aqueous cleavage of the Si-O bond of Si(OH)-O at a corner of the cube Si8O12, whose other corners bear H (a cluster model of SiO2) by F⁻, 3 added explicit waters, c(etchant) = 1 mol/L, along the associative path by r2SCAN-D4/SMD//B3LYP-D4 (remark: this method missed its lab check) => Gibbs energy change ΔG for forming the prereaction complex from the separated reactants at 25 °C -6.4 kJ mol⁻¹, Gibbs free energy change at 25 °C from the separated reactants to transition state 1 (Si-F bond-forming step) 112.6 kJ mol⁻¹, ΔG(separated reactants → intermediate adduct) at 25 °C -0.3 kJ mol⁻¹, Gibbs energy of the Si–O cleavage transition state (TS2) at 25 °C measured from the reactants at infinite separation 53.7 kJ mol⁻¹, relative free energy of the product complex (PC) at 25 °C, with the sum of the isolated reactants set to zero 13.6 kJ mol⁻¹
sublimation 1/2 Li2(hmds)2(C4H10O)2(s) → LiC10H28NOSi2(g) (C4H10O has SMILES CCOCC), molecular solid, space group: P$\bar{4}$n2, formula units per primitive cell: 2 by PBE0-D4//rev-vdW-DF2 (remark: the same calculation in rev-vdW-DF2 missed its lab check on differences between like compounds) => ΔE$_{sub}$ (static, no vibrations) 147.0 kJ mol⁻¹, ΔH$_{sub}$(298 K) estimated as ΔE$_{static}$ − 2RT 142.0 kJ mol⁻¹
free-standing (101) slab of polar orthorhombic (Pca21) Hf$_{0.5}$Zr$_{0.5}$O$_2$ with 4 cation layers, c as the polar axis, Hf and Zr alternating plane by plane, 37 Å² slab cell with 1 × (F replacing O on its negative face plus F⁻ added on its positive face) by r2SCAN+rVV10 (remark: not checked against measurements) => diagonal component of the surface stress tensor along the 5.04 Å cell edge (tension positive) -0.09 N/m, surface stress perpendicular to the 5.04 Å cell edge (tensile positive) 2.07 N/m, absolute shear surface stress along the 5.04 Å lattice vector 1.09 N/m
a-In–Ga–Zn–O with cation ratio In:Ga:Zn = 5:1:6, Zn atom (neighbours O at 1.89, 2.04, 2.15, 2.19 and 2.47 Å; H at 1.78 Å; nearest metal Zn at 2.50 Å; 1.78 Å from the defect) at interstitial H (charge 0; as H on metal; nearest metals Zn at 1.8 Å, Zn at 1.8 Å, Zn at 1.8 Å, In at 2.9 Å and Zn at 3.3 Å) by HSE06 on r2SCAN geometries (remark: a learned potential made the glass; the structure isn't a minimum in HSE06; the isotropic part lacks core polarization; this form is never the stable one in HSE06) => ⁶⁷Zn Fermi contact coupling constant -26.2 MHz, ⁶⁷Zn hyperfine principal value (smallest in magnitude) -13.9 MHz, ⁶⁷Zn hyperfine tensor eigenvalue of second-largest magnitude -28.6 MHz, principal ⁶⁷Zn HFCC (largest in magnitude) -36.1 MHz
copper (111) surface, bare before adsorption, with 27.3 × 10¹⁴ F atoms/cm² adsorbed, surface unit cell of 0.66 nm² by r2SCAN+rVV10 (remark: a rebuilt layer, which a real surface needn't reach) => avg. Bader partial charge prior to modification, surface Cu binding 1 added F 0.02 e, mean net atomic charge (Bader) after modification, surface Cu with 1 added F neighbours 0.21 e, ⟨d(Cu–Cu)⟩ of the intact back bonds before modification for surface Cu bonded to 1 of the added F atoms 2.516 Å, mean bond distance from surface Cu carrying 1 added F to its back-bonded Cu neighbors, intact bonds, after modification 2.563 Å
amorphous In-Zn oxide (In:Zn = 1:1), In atom (bonded to 6 O at 2.13 to 2.36 Å), defect-free, quenched sample 2 by LAK on r2SCAN geometries (remark: such values missed their lab check, which had only other elements; a learned potential made the glass) => QCC C_Q for In-115 -204 MHz
adsorbate-free Ru (0001) facet, C atom (bonded to 3 C and Ru; one of 3 alike) of intact adsorbed (2,4-dimethylpentadienyl)(ethylcyclopentadienyl)ruthenium, 0.99 nm⁻² coverage by RPBE ΔSCF on r2SCAN+rVV10 geometries (remark: its lab check passed, but had no case like this; partly dissociated, with a bond stretched by over 18%) => E$_B$(C 1s) (E$_F$ = 0, calibrated to one experimental line) 284.79 eV
hexagonal TaSi$_2$ (space group P6$_2$22), vacant Ta site (Vac$_{\mathrm{Ta}}$) by r2SCAN + transition-state theory with r2SCAN vibrations (remark: this method missed its lab check on diffusion in compounds; a lower path may exist) => lg D of the migrating defect in the [001] direction (c axis), D in cm² s⁻¹, 300 °C -47.2
amorphous phase of InGaZnO$_4$ (270 K/ps quench), In atom (bonded to 6 O; 2.73 Å from the defect) at interstitial H (charge -1; as a hydroxyl; nearest metals In at 2.6 Å, In at 2.7 Å, Ga at 2.8 Å, In at 2.8 Å and In at 3.0 Å) by r²SCAN (remark: not checked against measurements; a learned potential made the glass; metals trap two of the electrons, and in HSE06 such forms are almost never as stable as charge +1; includes a lasting rearrangement of the glass; without the cell's charged background, about 0.2 eV higher per unit of positive charge; with the core hole its sign may differ) => In 1s binding energy shift without final-state effects, relative to the In average in the defect-free film 0.46 eV, In 1s binding energy shift in the initial-state approximation, relative to the same atom without the defect 0.50 eV
α-cristobalite SiO$_2$(101) surface with 4.9 single silanol groups per nm², O atom (bonded to O and Si of the surface) of adsorbed atomic O, 0.61 nm⁻² coverage by PBEsol ΔSCF on r2SCAN+rVV10 geometries (remark: its lab check passed, but had no case like this; at best metastable, as a reacted form is lower; a bond of the surface opens; less sure, as electrons probably drifted into a level that the hole pulls down) => O 1s core-level binding energy (CLBE, from the surface's pre-adsorption vacuum level, aligned to one measured peak) 538.86 eV, ΔE$_B$(O 1s) relative to the substrate line 0.92 eV
LaAuAl (space group Pnma), r2SCAN structure, axes b < c < a by r2SCAN with spin–orbit coupling => areal ballistic conductance for transport normal to the (111) plane 0.366 ×10¹⁵ S/m²
rhombohedral LaAlO3 (space group R-3c), Si on Al's site, charge +1, atom: O with 1 Si at 1.81 Å, 1 Al at 2.00 Å and 4 La at 2.54 to 2.86 Å, 1.8 Å from the defect by r2SCAN ΔSCF (remark: such values missed their lab check) => ΔE$_B$(O 1s) relative to the perfect crystal 0.48 eV, O 1s BE shift due to initial-state effects, relative to the perfect lattice 0.48 eV, final-state contribution to the O 1s core-level shift relative to the perfect crystal 0.00 eV
zinc-blende InAs (space group F-43m), Ga on In's site, neutral, 1e20 defects/cm³ by HSE06 (partly with r2SCAN force constants) + T-matrix and Boltzmann transport (remark: the same calculation in r2SCAN missed its lab check) => average defect scattering rate of 0.5 THz phonons from mass contrast alone 0.0086 ns⁻¹, average defect scattering rate of 1 THz phonons from mass contrast alone 0.20 ns⁻¹, average defect scattering rate of 1.5 THz phonons from mass contrast alone 2.6 ns⁻¹, average defect scattering rate of 2 THz phonons from mass contrast alone 13 ns⁻¹
indium zinc oxide (amorphous, 1 In per 3 Zn), Zn atom (bonded to 4 O; 3.82 Å from the defect) at an O vacancy holding two H (charge 0; as two H on metals; the missing O was bonded to 2 In and 2 Zn; nearest metals Zn at 1.9 Å, Zn at 2.3 Å, In at 2.4 Å, In at 2.6 Å and Zn at 2.7 Å) by HSE06 on r2SCAN geometries (remark: such values missed their lab check; a learned potential made the glass; includes a lasting rearrangement of the glass) => zinc-67 quadrupolar coupling C_Q 16.9 MHz
Al–Br bond scission of AlBr* to Al* + Br* over Mo(321) by rev-vdW-DF2 (remark: this method puts whole depositions too far uphill) => energy of reaction with all species adsorbed separately -0.43 eV
gas-phase dissociation Ti(CH2SiMe3)Cl3 → Ti(CH2SiMe3)Cl2 + Cl by r2SCAN-D4//ωB97X-D3(BJ) (remark: not checked against measurements) => bond dissociation energy D_0 4.51 eV
gaseous GeMeF⁺, doublet, cation of: fluoro(methyl)germanium by ωB97X-D3(BJ) => energy of zero-point vibrations 1.017 eV, lowest vibrational frequency in the harmonic approximation 108 cm-1, maximum harmonic vibrational wavenumber 3226 cm-1
indium gallium oxide (amorphous, 2 In per 1 Ga), O atom (bonded to 1 In and 2 Ga; 3.72 Å from the defect) at interstitial H (charge +1; as a hydroxyl; nearest metals Ga at 2.3 Å, Ga at 2.5 Å, In at 2.7 Å, In at 3.1 Å and In at 3.3 Å) by LAK on r2SCAN geometries (remark: such values missed their lab check; a learned potential made the glass; includes a lasting rearrangement of the glass) => ¹⁷O quadrupolar coupling constant C_Q 5.56 MHz
gas-phase dissociative ionization e⁻ + HMe-amd → CH3NCCH3 + NHMe⁺ (rearranged) + 2 e⁻, parent molecule: N,N'-dimethylacetamidine by ωB97M-V//ωB97X-D3(BJ) => E$_{th}$ (thermochemical, 0 K) 9.85 eV
reaction Ru(C6H6)* → Ru(cyclo[CCHCHCHCHCH])* + H* on Ru/Si-terminated CsCl-type RuSi(110) by rev-vdW-DF2 (remark: this method puts whole depositions too far uphill) => energy of reaction with all species adsorbed separately 1.34 eV
amorphous In-Ga-Zn oxide (In:Ga:Zn = 1:3:2), O atom (bonded to 2 Ga and 1 Zn; 3.62 Å from the defect) at an O vacancy holding two H (charge +2; as one H on metal and a hydroxyl; the missing O was bonded to 2 In and 1 Ga; nearest metals Ga at 1.9 Å, In at 2.1 Å, In at 2.2 Å, Ga at 3.2 Å and Ga at 3.2 Å) by HSE06 on r2SCAN geometries (remark: such values missed their lab check; a learned potential made the glass) => ¹⁷O quadrupolar coupling constant C_Q 5.55 MHz
gas-phase reaction ZrCl$_4$ + N$_2$H$_4$ → Zr(NH$_2$NH)Cl$_3$ + HCl by transition-state theory with Eckart tunneling on ωB97M-V//ωB97X-D3(BJ) (remark: this method missed its lab check on rates) => log10(k$_∞$/cm³ molecule⁻¹ s⁻¹) at 100 °C -15.4, log10(k$_∞$/cm³ molecule⁻¹ s⁻¹) at 200 °C -14.9, log10(k$_∞$/cm³ molecule⁻¹ s⁻¹) at 300 °C -14.6, log10(k$_∞$/cm³ molecule⁻¹ s⁻¹) at 400 °C -14.3
beta-Si$_3$N$_4$, interstitial H (H$_{\mathrm{i}}$), net spin moment: 0 μB for charge +1, 1 μB for charge 0, metastable defect configuration for charge 0 by HISS (remark: one charge is never the lowest (negative U); such values missed their lab check) => vertical photoionization energy for electron emission from charge state 0 2.69 eV, E$_{em}$ for hole capture at q = 0 (vertical, if radiative) 3.93 eV
product complex of the gas-phase protolysis MoCp(CO)2(NO) + HCl → MoCl(CO)2(NO) + CpH, multiplicity = 1 by ωB97X-D3(BJ) => entropy change from the isolated reactants at 298 K and 1 bar -138.5 J/(mol K), q$_{Hirshfeld}$ (first reactant fragment) 0.27 e
added oxygen atom in amorphous Al$_{60}$Ti$_{40}$, in one cell, at the highest saddle of the easiest endless path, with nearby atoms Al 1.89, Ti 2.00, Ti 2.00, Al 2.04 Å away by r²SCAN (remark: a learned potential made the glass) => imaginary vibrational frequency of O in the fixed host (lowest of three modes) 56 cm⁻¹, median of the three oxygen vibration frequencies in the frozen-host approximation 375 cm-1, wavenumber of the highest of three localised oxygen modes in a rigid host 513 cm-1
aqueous Ge–Ge bond scission in the Ge model cluster GeH(OH)$_2$–GeH$_3$ by HF, 3 added explicit waters, c(etchant) = 1 mol/L, along the associative path by LC-ωPBE-D3(BJ)/SMD//B3LYP-D4 (remark: this method missed its lab check; in ωB97M-V/SMD it lies below a neighboring minimum, so is no barrier from that side) => Gibbs activation energy ΔG‡ of TS1 measured from the separate reactants (2 H transfers with formation of the Ge-F bond, 25 °C) 54.2 kJ mol⁻¹, Gibbs free energy of TS3 (H transfer) relative to the separated reactants at 25 °C 138.6 kJ mol⁻¹
the transition state of the gas-phase reaction Hf(CH3CH(CH3)O)4 + SiH3OH → Hf(CH3CH(CH3)O)3(OSiH3) + CH3CH(CH3)OH, singlet path; second reactant: a molecular model of a lone silanol, in its smallest model; surface modeled: silica by ωB97X-D3(BJ) => magnitude of ν$_{imag}$ 787 cm-1, q$_{Hirshfeld}$ (first reactant fragment) 0.08 e
wurtzite AlN co-doped with Zn (8.33% of cation sites) and Ti (8.33% of cation sites), (0001) film, +1% biaxial strain, one Al$_{40}$Zn$_4$Ti$_4$N$_{48}$ SQS, single-domain by r²SCAN (remark: the same calculation in r2SCAN+rVV10 missed its lab check) => effective piezoelectric coefficient d$_{33}$,f of a clamped film along the film normal 6.30 pm/V
the reaction SiHCH3* → CH3* + SiH* on Si-terminated IrSi(011) (axes b < a < c) by optB88-vdW//rev-vdW-DF2 (remark: not checked against measurements) => energy of reaction with all species adsorbed separately 0.08 eV
trigonal Pd$_2$Al$_3$ (space group P$\bar{3}$m1), Al on Pd's site paired with one Pd vacancy by r2SCAN + transition-state theory with r2SCAN vibrations (remark: this method missed its lab check on diffusion in compounds; a lower path may exist) => lg D of the migrating defect in the [001] direction (c axis), D in cm² s⁻¹, 300 °C -24.1
diamond cubic Si (space group Fd-3m), C on Si's site next to interstitial Ni, charge 0, Cs symmetry, atom: the defect's C, with 4 Si as neighbours by r²SCAN (remark: further local modes may be missing) => largest eigenvalue of the on-site force-constant matrix (all other atoms held fixed) 14.3 eV/Å², on-site force constant along the intermediate principal axis (all other atoms fixed) 13.9 eV/Å², minimum principal value of the onsite force-constant tensor Φ$_{ii}$ (all other atoms clamped) 13.3 eV/Å²
Rh(111) surface, no adsorbates or surface termination groups, reaction MoF6 → MoF5* + F* (dissociative adsorption), surface cell area 0.99 nm² by rev-vdW-DF2//r2SCAN+rVV10 (remark: r2SCAN+rVV10 missed its lab check on barriers; its electronic state is in doubt; r2SCAN+rVV10's magnetism here may be an artefact) => activation energy from the adsorbed state 0.42 eV, relative energy of the transition state (zero = separated reactants) -0.45 eV, barrier for the reverse reaction 0.05 eV, overall barrier height, largest energy difference between any state and a later, higher one 0.42 eV